Calculated properties

monoclinic Be2ZnCdTe4 [Pc] by HSEsol -> calculated bandgap energy 2.66 eV
trigonal TlNaCu2Se2 [P-3m1] by B3PW91 -> calculated bandgap energy 1.26 eV
Cd2Zn3Se5 [R3m], on the lattice of Cd2Zn3S5 by LDA -> calculated bandgap energy 0.81 eV
orthorhombic Na2MgCl4 [Cmmm] by PBEsol+D3(BJ) -> calculated bandgap energy 5.17 eV
orthorhombic YAgS2 [Pmm2], same cell size and shape as YAgSe2 by rSCAN -> calculated bandgap energy 0.33 eV
TiZrSn2As2 [P4mm] by HSE06 -> calculated bandgap energy 0.00 eV
half-Heusler HfPtGe [F-43m] by B3PW91 -> calculated bandgap energy 2.12 eV
orthorhombic MgWRh2 [Cmmm] by optB88-vdW -> calculated bandgap energy 0.00 eV
Se2I2BrCl [P1] by rVV10 -> calculated bandgap energy 0.49 eV
monoclinic Ca2Ge2PAs3 [C2] by B3PW91 -> calculated bandgap energy 1.66 eV
hafnon (HfSiO4), uniaxial strain ∥ [110]: -2% by HSE06 -> calculated bandgap energy 7.21 eV [experiment: unstrained HfSiO4 (amorphous): band gap 6.0 eV]
PbBe3TeSSe2 [Cm] by HSEsol -> calculated bandgap energy 1.92 eV